DFT results

Ni$_2$Al$_5$, thin film exposing the (001) face, about 10 Å thick, with Ti for the outermost Al / HSE06 hybrid DFT / theoretical band gap 0.00 eV
HfTa$_3$Si$_2$ (110) surface (Fmm2), 8.8 Å film / HSE06 hybrid DFT / theoretical band gap 0.00 eV
CaHfV$_2$O$_8$ (100) surface (I$\bar{4}$m2), 3.5 Å film / HSE06 hybrid DFT / theoretical band gap 4.37 eV
AuAg4, (110) film, about 9 Å thick ({210} on the underlying cubic axes), with In for the outermost Ag / HSE06 hybrid DFT / theoretical band gap 0.00 eV
Zr3SiO (Cmcm) / HSE06 hybrid DFT / theoretical band gap 0.00 eV
Mg$_4$Hf$_4$Sb$_3$As (Amm2) / BLYP / theoretical band gap 0.00 eV
Ca$_2$Zn$_3$Ge (110) surface (Pmc2$_1$), 7.6 Å film / HSE06 hybrid DFT / theoretical band gap 0.00 eV
CuAlSeTe (I2$_1$2$_1$2$_1$) / GW (G₀W₀@r2SCAN) / theoretical band gap 1.62 eV
KGeF3 (P21/m), (010) surface, 11.2 Å film / sX-LDA / theoretical band gap 5.04 eV
Cs2MnCl6 (Fm-3m) / PBEsol+DMFT / theoretical band gap 2.04 eV
ScAuCuGa (F-43m), (110) surface, 11.2 Å film / HSE06 hybrid DFT / theoretical band gap 0.00 eV
InAl$_2$NP$_2$ (Imm2) / r2SCAN meta-GGA / theoretical band gap 1.30 eV
HfZr$_2$Se$_2$Te$_4$ (Cm), 2D sheet, 1 layer / HSE06+D3(BJ) / theoretical band gap 0.27 eV
GaAlBSb$_3$ (Cm) / DFT (PBEsol) / theoretical band gap 0.19 eV
MnCo$_5$Ga$_4$ (110) surface (P4/mmm), 6.0 Å film / HSE06 hybrid DFT / theoretical band gap 0.00 eV
NiCuSn$_6$ (R$\bar{3}$) / DFT-LDA / theoretical band gap 0.00 eV
CaBi$_2$O$_4$ (001) surface (C2/m), 12.2 Å film / HSE06 hybrid DFT / theoretical band gap 3.24 eV
HfSn$_2$PtSe$_8$ (Cm) / HLE17 / theoretical band gap 0.76 eV
Co$_3$Ag (11$\bar{2}$0) surface (P$\bar{6}$m2), 7.7 Å film / WC / theoretical band gap 0.00 eV
Mg$_6$MnGa$_2$, thin film exposing the (10$\bar{1}$0) face, about 14 Å thick (on the ordered crystal's own axes), with In for the outermost Ga / r2SCAN meta-GGA / theoretical band gap 0.00 eV
PdCu$_8$ (100) surface (I4/mmm), 11.5 Å film / HSE06 hybrid DFT / theoretical band gap 0.00 eV
Hf$_2$V$_3$Mo$_2$ (C2/m) / HSE06 hybrid DFT / theoretical band gap 0.00 eV
Ir4Ni (I4/m), (100) surface, 14.9 Å film / HSE06 hybrid DFT / theoretical band gap 0.00 eV
ScNi$_3$Ga$_2$ (10$\bar{1}$0) surface (P6$_3$/mmc), 3.5 Å film / HSE06 hybrid DFT / theoretical band gap 0.00 eV